With DFT (r2SCAN), we obtain for Ni₂WC₈N₈ (112) (#140) (outermost layer C₂N₂, subsurface Ni₂W₂, from the bulk band edges) an electron affinity of 3.75 eV. Calculations on CoBa₂Ge₂O₇ (100) (#113) (outermost layer half a layer of CoO, subsurface O, from the bulk band edges) with r2SCAN+U yield an electron affinity of 2.32 eV. With hybrid DFT (HSE06), we obtain for Cu₃PSe₃S (001) (#8) (outermost layer half a layer of Cu, subsurface 2 Se, from the bulk band edges) an electron affinity of 3.76 eV. Calculations on the (110) surface of BiS2 (C2/m) (ending in Bi over S, from the bulk band edges) with hybrid DFT (HSE06) yield an electron affinity of 3.66 eV. With hybrid DFT (HSE06), we obtain for the (101) surface of Ba2ReO5 (Pnma) (ending in 2 O over Ba, from the bulk band edges) an electron affinity of 1.64 eV. Calculations on V₂MgCu₂O₈ (001) (#14) (outermost layer O, subsurface Mg, from the bulk band edges) with DFT (r2SCAN) yield an electron affinity of 5.32 eV. With DFT (r2SCAN), we obtain for a (210) slab of lithium dihydrogen phosphite (LiH₂PO₃) (#33) (outermost layer LiH₃O₂, subsurface O, from the bulk band edges) an electron affinity of 0.01 eV. With r2SCAN+U, we obtain for a (0001) slab of chromium(III) sulfate (Cr₂(SO₄)₃) (#148) (outermost layer CrO₃, subsurface 3 O, from the bulk band edges) an electron affinity of 5.06 eV. Calculations on the (001) surface of alpha-NaNH2 (Fddd) (ending in Na over 2 H, from the bulk band edges) with hybrid DFT (HSE06) yield an electron affinity of 2.44 eV. Calculations on K₃CO₃F (112̄0) (#167) (outermost layer 2 K, subsurface O, from the bulk band edges) with hybrid DFT (HSE06) yield an electron affinity of -1.19 eV. Calculations on La₃AsO₃ (001) (#12) (outermost layer O, subsurface La, from the bulk band edges) with hybrid DFT (HSE06) yield an electron affinity of 0.94 eV. Calculations on argyrodite Ag₇PS₆ (110) (outermost layer AgS₂, subsurface 2 Ag, from the bulk band edges) with hybrid DFT (HSE06) yield an electron affinity of 4.08 eV.